formula  system  theory  remark  product-state length of the new Cl-Al bond [Å]
am-Al2O3 with 7.2 F per nm² of surface  ligand transfer F* + NbCl5 → Cl* + NbFCl4, which hands Cl to a top Al atom (originally bonded to 2 O and 2 F), 1.11 nm² surface cell  r²SCAN+rVV10  one patch of a glass that a learned potential made; the surface is metastable, as it has a lower form  2.08
a-AlOF  ligand transfer F* + AlCl3 → Cl* + AlFCl2, which hands Cl to a top Al atom (originally bonded to 4 F and 2 O), 1.39 nm² surface cell  r²SCAN+rVV10  one site of one small amorphous model; the starting site has a lower form  2.60